Simulation summary

orthorhombic Sr2RhNi3Sb4 [C222, no. 21]
functional: r2SCAN+SOC
density of states within about 0.4 eV of the Fermi level: 0.595 states/eV per atom

In5Te2SeS2 [C2/m]
functional: optB88-vdW
density of states within about 0.4 eV of the Fermi level: 0.412 states/eV per atom

monoclinic YCu4Ga8 [C2/m, no. 12]
functional: r2SCAN+D3(BJ)
density of states within about 0.4 eV of the Fermi level: 0.259 states/eV per atom

tetragonal CoAl3 [P4_2/mnm, no. 136], neutral aluminum-on-cobalt antisite (Al_Co), 32-atom cell
functional: HSE06
density of states within about 0.4 eV of the Fermi level: 0.282 states/eV per atom

cubic HfCo5 [F-43m, no. 216], copper substituting for cobalt (Cu_Co) (16-fold site), 1 in 20
functional: LDA
density of states within about 0.4 eV of the Fermi level: 1.355 states/eV per atom
spin polarisation near the Fermi level: -64.17 %
net spin moment of the cell: 23.75 μB
largest spin moment on one atom: 1.635 μB

TaMoTe4, bismuth substituting for tellurium (Bi_Te) (site 2 of 4) in a sheet, 1 in 24
functional: HSEsol
density of states within about 0.4 eV of the Fermi level: 0.266 states/eV per atom

monoclinic SnHfNb2S8 [P2/m, no. 10], neutral vacant sulfur site (Va_S) (next to 1 Nb and 2 Sn), 24-atom cell
functional: rev-vdW-DF2
density of states within about 0.4 eV of the Fermi level: 0.390 states/eV per atom

tetragonal NbPd12Al3 [P4/mmm, no. 123]
functional: WC
density of states within about 0.4 eV of the Fermi level: 0.564 states/eV per atom

MnFe2Co4Pd2 [P3m1], Ga substituting for Co (next to 9 Co and 3 Pd), 25% Ga
functional: PBEsol
density of states within about 0.4 eV of the Fermi level: 1.094 states/eV per atom
spin polarisation near the Fermi level: -28.60 %
net spin moment of the cell: 12.22 μB
largest spin moment on one atom: 2.793 μB

monoclinic Fe5Pt4Pd [C2/m, no. 12]
functional: OFR2
density of states within about 0.4 eV of the Fermi level: 0.671 states/eV per atom
spin polarisation near the Fermi level: -39.08 %
largest spin moment on one atom: 2.973 μB

hexagonal MgCu2 [P6_3/mmc, no. 194], silver substituting for magnesium (Ag_Mg), 1 in 12
functional: HISS
density of states within about 0.4 eV of the Fermi level: 0.274 states/eV per atom

Sr2AuZn3 [Fmmm], neutral Sr vacancy (next to 4 Au and 8 Zn), 36-atom cell
functional: HSE06
density of states within about 0.4 eV of the Fermi level: 0.534 states/eV per atom

tetragonal MnNi6Zn [P4/mmm, no. 123]
functional: PBEsol
density of states within about 0.4 eV of the Fermi level: 1.191 states/eV per atom
spin polarisation near the Fermi level: -3.19 %
largest spin moment on one atom: 2.932 μB

LaFeAl11 [P-1], neutral H interstitial, 26-atom cell
functional: HSE06
density of states within about 0.4 eV of the Fermi level: 0.348 states/eV per atom

antiperovskite Co3ZnC, cadmium substituting for zinc (Cd_Zn), 12.5% Cd
functional: HSE06
remark: doubtful: the cell isn't fully relaxed
density of states within about 0.4 eV of the Fermi level: 0.156 states/eV per atom
spin polarisation near the Fermi level: -23.64 %
net spin moment of the cell: 44.7 μB
largest spin moment on one atom: 1.955 μB

Pt2Al3 [P-3m1]
functional: r2SCAN-L
density of states within about 0.4 eV of the Fermi level: 0.191 states/eV per atom

orthorhombic Co2HfCSi [Cmcm, no. 63], neutral hafnium-on-cobalt antisite (Hf_Co), 30-atom cell
functional: r2SCAN
density of states within about 0.4 eV of the Fermi level: 0.595 states/eV per atom

tetragonal Pt9Cu2In [P4/mmm, no. 123], neutral vacant platinum site (Va_Pt) (site 3 of 4), 24-atom cell
functional: PBEsol
density of states within about 0.4 eV of the Fermi level: 0.869 states/eV per atom

tetragonal CoSn2 [I4/mcm, no. 140], gold substituting for cobalt (Au_Co), 1 in 8
functional: HISS
density of states within about 0.4 eV of the Fermi level: 0.335 states/eV per atom

Hf3TiBr10I2 [Cm]
functional: r2SCAN+D3(BJ)
remark: doubtful: the run may have ended in a false, metastable or unconverged electronic or spin state
density of states within about 0.4 eV of the Fermi level: 0.254 states/eV per atom
spin polarisation near the Fermi level: 68.29 %

tetragonal PtPdNi2Si2 [P4mm, no. 99]
functional: PBEsol
density of states within about 0.4 eV of the Fermi level: 0.193 states/eV per atom
shear modulus (Hill average): 77.12 GPa
Young's modulus (Hill average): 207.4 GPa
elastic constant C11: 281.8 GPa
elastic constant C12: 194.8 GPa
elastic constant C13: 167.6 GPa

orthorhombic CaLa3Pt2 [Pmc2_1, no. 26], neutral lanthanum-on-calcium antisite (La_Ca), 24-atom cell
functional: PBEsol
density of states within about 0.4 eV of the Fermi level: 0.976 states/eV per atom

hexagonal Y2Pd6Sb3 [P-62m, no. 189]
functional: r2SCAN+SOC
density of states within about 0.4 eV of the Fermi level: 0.414 states/eV per atom

cubic MoPtNi4 [F-43m, no. 216], zinc substituting for nickel (Zn_Ni), 1 in 16
functional: SG4
density of states within about 0.4 eV of the Fermi level: 0.998 states/eV per atom

SrCaBi6 [P4/mmm], Cd substituting for Bi (next to 8 Bi and 4 Sr), 1 in 24
functional: AM05
remark: doubtful
density of states within about 0.4 eV of the Fermi level: 0.519 states/eV per atom

monoclinic Ag2CuAl [P2/m, no. 10]
functional: vdW-DF
density of states within about 0.4 eV of the Fermi level: 0.279 states/eV per atom

tetragonal Ba2Nb5O9 [P4/mmm, no. 123], selenium substituting for oxygen (Se_O) (site 1 of 4), 1 in 18
functional: vdW-DF-cx
density of states within about 0.4 eV of the Fermi level: 0.280 states/eV per atom

tetragonal TiAl2 [I4/mmm, no. 139], lead substituting for aluminum (Pb_Al), 1 in 18
functional: TM
density of states within about 0.4 eV of the Fermi level: 0.609 states/eV per atom

tetragonal Ta2Si [I4/mcm, no. 140], aluminum substituting for tantalum (Al_Ta), 1 in 16
functional: r2SCAN+SOC
density of states within about 0.4 eV of the Fermi level: 0.475 states/eV per atom

monoclinic Pt2S2SeTe [P2/m, no. 10], neutral sulfur-on-selenium antisite (S_Se), 24-atom cell
functional: LDA
density of states within about 0.4 eV of the Fermi level: 0.252 states/eV per atom

ZrMoS2Te2 [Cm], Ta substituting for Zr, 25% Ta
functional: r2SCAN+rVV10
density of states within about 0.4 eV of the Fermi level: 0.574 states/eV per atom

L12 PdCu3 [Pm-3m, no. 221], vanadium substituting for palladium, 1 in 8
functional: PBEsol+SOC
density of states within about 0.4 eV of the Fermi level: 0.470 states/eV per atom
net spin moment of the cell: 2.748 μB
largest spin moment on one atom: 1.844 μB
largest orbital moment on one atom, in size: 0.007 μB